Calculated properties

Task: estimate the HISS result for the (101) surface of BeAg2I4 (I-42m) (16.7 Å film).
Answer: calculated band gap E_g 4.22 eV

Q: What does AM05 give for a (100) film of YInGaN3 (about 11 Å thick (on the ordered crystal's own axes), with Sb for the outermost N)?
A: The calculated band gap E_g is 0.28 eV.

Task: estimate the HSE06 result for monoclinic FePTe(001) (P2_1/c) (13.7 Å thick).
Answer: calculated band gap E_g 0.00 eV

Task: estimate the HSE06 result for hexagonal NiSiTi(10-10) (P-62m) (5.2 Å thick).
Answer: calculated band gap E_g 0.00 eV